Simulation summary

lanthanum lutetium aluminum oxide LaLuAl2O6 (I-42m), (001) in-plane biaxial strain of +3%, no out-of-plane cell relaxation; DFT-r2SCAN; E(ε) − E(0): 24.35 meV atom⁻¹; average in-plane normal stress (+ tensile, − compressive): 11.53 GPa
RuNiGeSi (Pmn21), ε = -3% along [100], all other strain components zero; MACE-MPA-0 (machine-learned potential); E(ε) − E(0): 7.900 meV atom⁻¹; applied uniaxial stress (σ > 0 for tension): -6.434 GPa
ordered Ga1.5Al0.5O3 (Cm), ε_[010] = +2%, uniaxial; DFT-PBEsol; E(ε) − E(0): 3.310 meV atom⁻¹; applied uniaxial stress (σ > 0 for tension): 5.271 GPa
TiSe2O6 (P21/c), (100) in-plane biaxial strain of +3%; r2SCAN+D3(BJ)-ATM; E(ε) − E(0): 4.894 meV atom⁻¹; average in-plane normal stress (+ tensile, − compressive): 1.691 GPa